Within r2SCAN+D3(BJ), a nanosheet of trigonal MoSSe in #156 (3 layers) is found to have a mean nearest-neighbour distance of 2.445 angstrom, a thickness excluding van der Waals radii of 15.93 angstrom and an average layer-to-layer distance of 6.359 angstrom. Within PBEsol, rhombohedral CoRh in #166 is found to have a cell length a of 2.603 angstrom, a unit-cell parameter c of 12.48 angstrom, a ρ_calc of 11.01 g/cm^3, a mean nearest-neighbour distance of 2.566 angstrom and a minimum nearest-neighbour distance of 2.566 angstrom. Within PBE, a neutral Li interstitial in GeC7 in P-43m (64-atom cell) is found to have a maximum change in position of a host atom of 0.117 angstrom. tetragonal Ga3AlSr in #119 was studied in PBE, where its formation energy equals -0.37 eV/atom.